DFT results

N1 S1 Sc2 (P6<sub>3</sub>/mmc) by phonons alone in r2SCAN, at 300 K -> r2SCAN electron mean free path at 300 K, including any spin-orbit correction 5.9 nm, ρ<sub>ph</sub>(300 K) 26.87 μΩ-cm
Ag3 Nd1 Pd2 (Imm2) by r²SCAN (remark: 4f moments left out) -> net magnetization 0.00 μB/atom